{"formula": "TiCo", "sg": "Pnma, No. 62", "xc": "LDA (VWN)", "electronic density of states near the Fermi level (within about 0.2 eV) [states/eV per atom]": 0.831}
{"formula": "In2B3N4As", "sg": "Imm2, No. 44", "case": "(001) biaxial strain, ε = +3%", "xc": "LDA", "remark": "doubtful: the k-mesh, or the interpolation on it, may be too coarse", "electronic density of states near the Fermi level (within about 0.2 eV) [states/eV per atom]": 0.243}